Simulation summary

compound; symmetry; system; functional; Eb^BSE (lowest singlet exciton) [eV]; exciton singlet–triplet splitting [meV]
Sc15Ta16SbO64; C2; gap: HSE06; the Bethe-Salpeter equation (on r2SCAN's bands); 0.608; 117.3